First-principles data

rhombohedral BiNa₂O₁₂SbSr₆ (space group No. 148) by PBE+D4 => alloy formation enthalpy from the R3̄c parent compounds NaSr₃BiO₆ and NaSr₃SbO₆ 1.486 meV/atom